DFT results

| compound | symmetry | system | theory | remark | result |
|---|---|---|---|---|---|
| Pt2B(010) | Pnnm | 5.6 Å thick | vdW-DF3-opt1 | doubtful | density of electronic states g(E) within roughly 0.2 eV on either side of the Fermi level 0.525 states/eV per atom |
| Al2Cu2Pt3Pd | Fmm2 | - | r2SCAN meta-GGA | - | E_form -0.71 eV atom⁻¹ |
| GaNiRuMn | F-43m | neutral ruthenium on the gallium site, calculated in a cell of 32 atoms | DFT (PBEsol) | doubtful: the cells may be in different spin or electronic states, so their differences needn't come from the stated change | density of electronic states g(E) within roughly 0.4 eV on either side of the Fermi level 0.867 states/eV per atom; spin polarisation of the electronic states near the Fermi level 40.46 %; net μ_spin per cell 28.44 μ_B |
| ZnCd2S2Se | P3m1 | neutral fluorine at an interstitial site, calculated in a cell of 24 atoms | DFT (PBEsol) | doubtful: the moment doesn't fit the electron count, so bands are partly filled on this k-mesh | theoretical largest spacing between adjacent energy levels near the Fermi level 0.931 eV; theoretical HOMO-LUMO gap 0.000 eV |